First-principles data

[TASK] YTaON₂ [Cc]: computed excess of the least direct gap over the band gap in TASK = 0.09 eV
[DFT (r2SCAN)] InAl3N4 [Pm]: energy above competing phases = 70 meV/atom
[DFT (r2SCAN)] WSiB [Cmcm]: magnetic moment = 0.0 μB/atom
[r²SCAN ΔSCF with a full core hole] H₂N–Si(μ-O)Si(NH)–Cl dimer structure subjected to +0.5% strain: Si 2p shift of the left atom = 1.41 eV, Si 2p shift of the right atom = 2.02 eV
[DFT (r2SCAN)] BaAl₄ (112) [I4/mmm]: work function = 3.5 eV
[DD-RSH-CAM with spin-orbit coupling] beta-zirconium nitride chloride: computed excess of the least direct gap over the band gap by DD-RSH-CAM = 0.47 eV
[RPBE] Rh3Se8 [R-3], (02-21) surface: adsorption energy of H by RPBE = -0.40 eV, adsorption energy of S by RPBE = -0.56 eV, adsorption energy of H less that of S by RPBE = 0.16 eV
[DFT (r2SCAN)] Y3O4I [P4/mmm]: formation energy = -3.4 eV/atom
[DFT (r2SCAN)] LaTh₃CN₃ [Pm-3m]: density = 10.18 g/cm³, energy above competing phases = 20 meV/atom, cohesive energy = 6.85 eV/atom, states at Fermi level = 0.32 per eV per atom
[PET-MAD, on structures that it relaxed and DFT didn't] YCuIn (11-21) [P-62m] (remark: on the YCu side of (11−21), with the saddle 0.39 eV below the gas): barrier to splitting gaseous N2 by a learned potential, which relaxed the structures = 0.00 eV
[DFT (PBEsol)] RePt₃B [P-3m1]: volume = 13 Å³/atom
[DFT (r2SCAN)] LaCuSi [I4₁md]: magnetic moment = 0.0 μB/atom
[HSE (33% exact exchange) defect energies in mass action] solid solution of 40 mol% AlSb in GaSb, Zn-doped at a level of 10^18 cm⁻³, grown under hydrogen (10^−3 bar, 520 °C, anion share 0.5) and thermally annealed at 350 °C (remark: an upper limit): log10 of the compensating charge per cm³ = 12
[DFT (r2SCAN)] scheelite-type lead molybdate: magnetic moment = 0.0 μB/atom
[DFT (r2SCAN)] ThTcRuP₂ [P4/nmm]: volume = 17 Å³/atom
[DFT (r2SCAN)] LiInMo2O8 [C2/c]: density = 5.33 g/cm³, energy above competing phases = 5 meV/atom, cohesive energy = 5.29 eV/atom [lab value: LiInMo2O8 (phase not stated): density 4.21 g/cm³ (single crystal)]